Simulation summary

According to PBEsol on rescaled r2SCAN geometries, carbon trapped by the boron vacancy in TaB2 (space group P6/mmm, no. 191) (nearest neighbors of C: 3 B) (remark: not checked against measurements; the real crystal is probably full of vacancies, unlike this ideal one) has a binding energy of interstitial C to the vacancy (positive if they attract, without zero-point energy) of 2.53 eV and a binding energy of interstitial C to the vacancy (positive if they attract, with zero-point energy from r2SCAN) of 2.58 eV.